Simulation summary

| crystal | space group | theory | interband contribution to ε2 at 0.5 eV | interband contribution to ε2 at 0.75 eV | interband contribution to ε2 at 1 eV | interband contribution to ε2 at 1.25 eV | interband contribution to ε2 at 1.5 eV | interband contribution to ε2 at 2 eV |
|---|---|---|---|---|---|---|---|---|
| cubic Ti₃GaH | Pm3̄m, No. 221 | DFT (r2SCAN) | 83 | 62 | 48 | 38 | 26 | 17 |